Calculated properties

Task: estimate the r²SCAN result for CoMoSi4 [Cmmm].
Answer: DOS near E_F (about ±0.4 eV) 0.380 states/eV per atom, spin polarization around the Fermi energy -14.49 % and maximum local spin moment 1.480 Bohr magnetons

Task: estimate the PBE result for CoFe [R-3m].
Answer: DOS near E_F (about ±0.4 eV) 1.163 states/eV per atom, spin polarization around the Fermi energy -46.36 % and maximum local spin moment 2.556 Bohr magnetons
In experiments on CoFe (Pm-3m), the ordered moment is 2.8 μB (for Fe, ordered alloy, approximate, neutron diffraction and magnetization).

Q: What does PBEsol give for a neutral Ge vacancy (site 2 of 3) in Ge5C [I-4m2] (30-atom cell)?
A: The DOS near E_F (about ±0.4 eV) is 0.131 states/eV per atom.

Q: What does r²SCAN give for LaAlRu [Imma]?
A: The DOS near E_F (about ±0.4 eV) is 0.683 states/eV per atom.

Task: estimate the LDA result for a neutral As vacancy in SrMn2As2 [P-3m1] (biaxially strained by -1.6% in the (0001) plane (ordered-cell indices), supercell of 30 atoms) (remark: doubtful).
Answer: DOS near E_F (about ±0.4 eV) 0.522 states/eV per atom

Q: What does PBEsol give for a Ga dopant on a Sb site in BaPtSb [P-6m2] (substituted fraction x = 1/8)?
A: The DOS near E_F (about ±0.4 eV) is 0.577 states/eV per atom.

Task: estimate the PBEsol result for an Al dopant on a Sn site in Cd6SnSb [P4/mmm] (substituted fraction x = 1/4) (remark: doubtful).
Answer: DOS near E_F (about ±0.4 eV) 0.345 states/eV per atom

Task: estimate the PBE result for ScLiSn [F-43m].
Answer: DOS near E_F (about ±0.4 eV) 0.230 states/eV per atom

Q: What does PBE give for LaFe4P12 [Im-3]?
A: The DOS near E_F (about ±0.4 eV) is 0.292 states/eV per atom.

Task: estimate the PBEsol result for Zr4CN3 [P2/m].
Answer: DOS near E_F (about ±0.4 eV) 0.283 states/eV per atom

Q: What does LAK give for a neutral Ir vacancy (site 2 of 2) in TiIrO4 [Pmmm] (calculated in a cell of 24 atoms)?
A: The DOS near E_F (about ±0.4 eV) is 0.403 states/eV per atom.

Task: estimate the PBE result for TaNb3C4 [Pm-3m].
Answer: DOS near E_F (about ±0.4 eV) 0.358 states/eV per atom, maximum zone-centre vibrational frequency of the computational cell 583.9 cm-1 and E_mix (ref. TaC and NbC, both Fm-3m) -1.350 meV atom⁻¹

Q: What does vdW-DF2 give for Sb substituting for Se (next to 1 Nb and 2 W) in NbWSe4 [Pmma] (1 in 16)?
A: The DOS near E_F (about ±0.4 eV) is 0.514 states/eV per atom.

Q: What does PBEsol give for a C dopant on a N site in antiperovskite Mn3AlN (12.5% C doping)?
A: The DOS near E_F (about ±0.4 eV) is 0.771 states/eV per atom, the spin polarization around the Fermi energy is -20.17 %, the total spin magnetic moment of the cell is 22.65 Bohr magnetons and the maximum local spin moment is 1.025 Bohr magnetons.

Task: estimate the r2SCAN+D3(BJ) result for InSnO3Br [Pmmm].
Answer: DOS near E_F (about ±0.4 eV) 0.065 states/eV per atom

Q: What does PBEsol give for Ag substituting for Pt in FePtNi6 [Fm-3m] (1 in 4)?
A: The DOS near E_F (about ±0.4 eV) is 1.172 states/eV per atom, the spin polarization around the Fermi energy is -54.93 %, the total spin magnetic moment of the cell is 26.35 Bohr magnetons and the maximum local spin moment is 2.943 Bohr magnetons.